double perovskite Sr₂CaMoO₆, valence-band holes by r2SCAN+SOC (remark: The holes are so heavy that they may hop rather than move in bands, which the calculation assumes) => peak relaxation-time-normalized power factor at 300 K 10 ×10¹⁰ W/(m K² s), peak relaxation-time-normalized power factor at 600 K 11 ×10¹⁰ W/(m K² s), peak relaxation-time-normalized power factor at 900 K 13 ×10¹⁰ W/(m K² s)
BaAgScS₃ (space group #11) by r2SCAN+SOC (remark: The undoped crystal's own electrons and holes change the coefficient by 10 μV/K or more up to 10¹⁸ per cm³ at 900 K, and the second set's often at heavier doping and lower temperature too. Those values hang on the gap, and on giving electrons and holes the same relaxation time. r2SCAN usually makes a gap too narrow. HSE06 gives these bands a gap of 1.66 eV) => Seebeck coefficient along the maximum-conductivity direction at zero doping and T = 600 K -49 uV/K, Seebeck coefficient along the maximum-conductivity direction at zero doping and T = 900 K -63 uV/K, Seebeck coefficient α without doping (second most conductive axis, T = 600 K) -726 uV/K, Seebeck coefficient α without doping (second most conductive axis, T = 900 K) -571 uV/K, zero-doping Seebeck coefficient at 600 K in the third most conductive principal direction -127 uV/K, zero-doping Seebeck coefficient at 900 K in the third most conductive principal direction -92 uV/K
Zn₂Fe₃RhO₈ (space group #166) by r2SCAN+U => theoretical electronic band gap 1.40 eV
BiRhS (space group #198), electrons in the conduction band by r2SCAN+SOC (remark: The undoped crystal's own electrons and holes change the coefficient by 10 μV/K or more up to 10¹⁹ per cm³ at 600 K and up to 10²⁰ at 900 K, and the second set's often at heavier doping and lower temperature too. Those values, of which some even have their sign reversed, hang on the gap, and on giving electrons and holes the same relaxation time. r2SCAN usually makes a gap too narrow. HSE06 gives these bands a gap of 0.74 eV) => peak relaxation-time-normalized power factor at 300 K 25 ×10¹⁰ W/(m K² s), peak relaxation-time-normalized power factor at 600 K 62 ×10¹⁰ W/(m K² s), peak relaxation-time-normalized power factor at 900 K 85 ×10¹⁰ W/(m K² s)
AlB2-type YSi₂, at 300 K by r2SCAN meta-GGA => 50% thermal conductivity accumulation frequency 84 cm-1, 90% thermal conductivity accumulation frequency 254 cm-1
Mn7Pd9 (space group I4/mmm) by DFT (PBEsol) => a-axis resistivity at 300 K 13 uOhm cm, ρc(300 K) 14 uOhm cm
LaAlTe₃ (space group #12), at 600 K by r2SCAN+rVV10 => lattice contribution to the thermal conductivity parallel to a 0.78 W m⁻¹ K⁻¹, lattice thermal conductivity along the b axis 0.85 W m⁻¹ K⁻¹, lattice thermal conductivity κl in the c direction 0.88 W m⁻¹ K⁻¹
Sr5CaTe6 (space group C2/m), holes by r2SCAN+SOC => absolute Seebeck coefficient S(T = 600 K) at doping level N = 1e+18 cm⁻³ 555 uV/K, absolute Seebeck coefficient S(T = 600 K) at doping level N = 1e+19 cm⁻³ 358 uV/K, absolute Seebeck coefficient S(T = 600 K) at doping level N = 1e+20 cm⁻³ 175 uV/K, absolute Seebeck coefficient S(T = 600 K) at doping level N = 1e+21 cm⁻³ 56 uV/K
SnSb₄O₁₂ (space group #139) by r2SCAN meta-GGA => frequency of the most intense IR-active phonon 725 cm-1, highest infrared intensity among the vibrational modes 3639 km/mol, summed IR intensity ΣI_IR 13795 km/mol, highest polar longitudinal optical phonon frequency 892 cm-1
AlCrMoO6 (space group P42nm) by r2SCAN+U and HSE06 => high-frequency dielectric constant 5.64, ε0 − ε∞ 16.3, refr. index 2.37, refractive index anisotropy (Δn) 0.110, sub-bandgap reflectance 0.166, electronic part of the polarisability (αel) 13.0 Å³ per formula unit
Ba₂CuO₂Cl (space group #166), electrons in the conduction band by HSE06+SOC => absolute Seebeck coefficient S(T = 900 K) at doping level N = 1e+18 cm⁻³ -751 uV/K, absolute Seebeck coefficient S(T = 900 K) at doping level N = 1e+19 cm⁻³ -553 uV/K, absolute Seebeck coefficient S(T = 900 K) at doping level N = 1e+20 cm⁻³ -355 uV/K, absolute Seebeck coefficient S(T = 900 K) at doping level N = 1e+21 cm⁻³ -160 uV/K
Na₂Sb₄O₇ (space group #15), at 300 K by r2SCAN meta-GGA => Λ_median of heat-carrying phonons 16 nm, median group speed of heat-conducting phonon modes 1.8 km/s, τ_median of heat-conducting phonons 10 ps
BaAgScSe2S (space group Cmcm), holes by HSE06+SOC => absolute Seebeck coefficient S(T = 600 K) at doping level N = 1e+18 cm⁻³ 546 uV/K, absolute Seebeck coefficient S(T = 600 K) at doping level N = 1e+19 cm⁻³ 351 uV/K, absolute Seebeck coefficient S(T = 600 K) at doping level N = 1e+20 cm⁻³ 181 uV/K, absolute Seebeck coefficient S(T = 600 K) at doping level N = 1e+21 cm⁻³ 72 uV/K
NaSb3F10 (space group P63) by r2SCAN meta-GGA (remark: signs depend on the cell's orientation) => electronic term of the EO tensor element r33 -0.29 pm/V, electronic term of the EO tensor element r51 0.13 pm/V, electronic term of the EO tensor element r41 0.00 pm/V, electronic term of the EO tensor element r13 0.11 pm/V
ordered Sr₀.₅Ca₀.₅P (space group #189) by r2SCAN+rVV10 => ΔEf -1.28 eV/atom
Ca2Bi2O5 (space group P-1), holes by HSE06 hybrid DFT => absolute Seebeck coefficient S(T = 900 K) at doping level N = 1e+18 cm⁻³ 759 uV/K, absolute Seebeck coefficient S(T = 900 K) at doping level N = 1e+19 cm⁻³ 561 uV/K, absolute Seebeck coefficient S(T = 900 K) at doping level N = 1e+20 cm⁻³ 362 uV/K, absolute Seebeck coefficient S(T = 900 K) at doping level N = 1e+21 cm⁻³ 160 uV/K
In₂VTe₄ (space group #164), at 300 K by r2SCAN+rVV10 => lattice contribution to the thermal conductivity parallel to a 8.1 W m⁻¹ K⁻¹, lattice thermal conductivity along the b axis 8.1 W m⁻¹ K⁻¹, lattice thermal conductivity κl in the c direction 1.1 W m⁻¹ K⁻¹
Sr₃Bi₂ (space group #148), valence-band holes by r2SCAN+SOC (remark: The undoped crystal's own electrons and holes change the coefficient by 10 μV/K or more up to 10¹⁸ per cm³ at 300 K, up to 10¹⁹ at 600 K and up to 10¹⁹ at 900 K, and the second set's often at heavier doping and lower temperature too. Those values hang on the gap, and on giving electrons and holes the same relaxation time. r2SCAN usually makes a gap too narrow. HSE06 gives these bands a gap of 0.25 eV) => absolute Seebeck coefficient S(T = 600 K) at doping level N = 1e+18 cm⁻³ 110 uV/K, absolute Seebeck coefficient S(T = 600 K) at doping level N = 1e+19 cm⁻³ 201 uV/K, absolute Seebeck coefficient S(T = 600 K) at doping level N = 1e+20 cm⁻³ 91 uV/K
ZnZrNb₂O₈ (space group #3), at 600 K by r2SCAN meta-GGA => lattice thermal conductivity along the a axis within a single 100 nm grain 2.0 W m⁻¹ K⁻¹, κL along b in a single 100 nm grain 1.4 W m⁻¹ K⁻¹, intragrain lattice thermal conductivity along c for a grain size of 100 nm 2.5 W m⁻¹ K⁻¹
α-LaB₃O₆, at 300 K by r2SCAN meta-GGA => 50% quantile of the κL-weighted phonon frequency distribution for a 100 nm grain size 111 cm-1, 90% quantile of the κL-weighted phonon frequency distribution for a 100 nm grain size 627 cm-1
åkermanite-type Ba₂CoGe₂O₇ by r2SCAN+U => average phonon frequency of the Ba atoms 99 cm-1, average phonon frequency of the Co atoms 206 cm-1, average phonon frequency of the Ge atoms 293 cm-1, average phonon frequency of the O atoms 426 cm-1
Nb₄SiTe₄ (space group #55), at 600 K by r2SCAN+rVV10 (remark: metallic, and in good metals electrons carry most of the heat; the lattice part leaves out scattering by electrons, so may be too high) => lattice thermal conductivity along the a axis within a single 100 nm grain 0.31 W m⁻¹ K⁻¹, κL along b in a single 100 nm grain 0.33 W m⁻¹ K⁻¹, intragrain lattice thermal conductivity along c for a grain size of 100 nm 6.9 W m⁻¹ K⁻¹
BaGe6N8 (space group Imm2) by r2SCAN meta-GGA => nearest-neighbour bond length d(Ge–N) 1.79 Å, nearest-neighbour bond length d(Ba–N) 2.82 Å
rhombohedral Fe₃B₇O₁₃Cl, at 300 K by r2SCAN+U => 50% thermal conductivity accumulation frequency 71 cm-1, 90% thermal conductivity accumulation frequency 230 cm-1
CuGa₅S₈ (space group #5) by r2SCAN meta-GGA => position of the strongest Raman peak 369 cm-1, area % of the strongest Raman peak 17, Raman efficiency dS/dΩ of the most intense line 840 ×10⁻⁹ per cm per sr, Raman efficiency (total) 4900 ×10⁻⁹ per cm per sr, orientationally averaged clamped-ion permittivity 6.15
InAl₂N₃ (space group #9) by r2SCAN meta-GGA => u_rms(N) along a at 298 K 0.064 Å, rms displacement u_rms of N along [010] at T = 298 K 0.063 Å, rms thermal displacement of N atoms parallel to c at 298 K 0.065 Å
Ca₂Bi₂Se₅ (space group #164), at 300 K by r2SCAN+rVV10 => Λ_median of heat-carrying phonons 23 nm, median group speed of heat-conducting phonon modes 1.6 km/s, τ_median of heat-conducting phonons 13 ps
La2Pt2O7 (space group Fd-3m), electrons by HSE06+SOC => absolute Seebeck coefficient S(T = 900 K) at doping level N = 1e+18 cm⁻³ -686 uV/K, absolute Seebeck coefficient S(T = 900 K) at doping level N = 1e+19 cm⁻³ -488 uV/K, absolute Seebeck coefficient S(T = 900 K) at doping level N = 1e+20 cm⁻³ -292 uV/K, absolute Seebeck coefficient S(T = 900 K) at doping level N = 1e+21 cm⁻³ -120 uV/K
V₂OF₇ (space group #8) by r2SCAN+U+rVV10 and HSE06 => square of the largest thickness-shear coupling factor k 17.1 %, largest effective e31 of a substrate-clamped film 0.18 C/m2, maximum energy harvesting figure of merit 0.85 GPa
CuHg₂BS₄ (space group #82), valence-band holes by HSE06+SOC => absolute Seebeck coefficient S(T = 300 K) at doping level N = 1e+18 cm⁻³ 558 uV/K, absolute Seebeck coefficient S(T = 300 K) at doping level N = 1e+19 cm⁻³ 362 uV/K, absolute Seebeck coefficient S(T = 300 K) at doping level N = 1e+20 cm⁻³ 194 uV/K, absolute Seebeck coefficient S(T = 300 K) at doping level N = 1e+21 cm⁻³ 98 uV/K
La₃AlO₆ (space group #36), valence-band holes by HSE06+SOC => absolute Seebeck coefficient S(T = 900 K) at doping level N = 1e+18 cm⁻³ 798 uV/K, absolute Seebeck coefficient S(T = 900 K) at doping level N = 1e+19 cm⁻³ 599 uV/K, absolute Seebeck coefficient S(T = 900 K) at doping level N = 1e+20 cm⁻³ 402 uV/K, absolute Seebeck coefficient S(T = 900 K) at doping level N = 1e+21 cm⁻³ 209 uV/K
Cu₃CrS₄ (space group #215) by r2SCAN meta-GGA => 1D u_rms(Cu) at 298 K 0.119 Å, 1D u_rms(Cr) at 298 K 0.085 Å, 1D u_rms(S) at 298 K 0.100 Å